First-principles data

compound	space group	case	theory	result
2H-SiC	#186	(0001) plane strained biaxially by +1.5%	DFT (PBE)	energy relative to the unstrained structure 8.196 meV/atom; average of the two in-plane principal stresses (tension taken as positive) 8.247 GPa
graphite (C)	#194	(0001) plane strained biaxially by -1%	r2SCAN+rVV10	energy relative to the unstrained structure 7.810 meV/atom; average of the two in-plane principal stresses (tension taken as positive) -13.66 GPa
tetragonal In$_2$PAs	#115	under uniaxial strain of +3% in the [100] direction, other dimensions fixed	PBE+D3(BJ)	energy relative to the unstrained structure 7.231 meV/atom; σ$_{uniaxial}$ (tensile > 0) 2.818 GPa
rock-salt InN	Fm-3m	+1.5% uniaxial strain along [001], other dimensions held	MACE-MPA-0 (machine-learned potential)	energy relative to the unstrained structure 2.302 meV/atom; σ$_{uniaxial}$ (tensile > 0) 3.682 GPa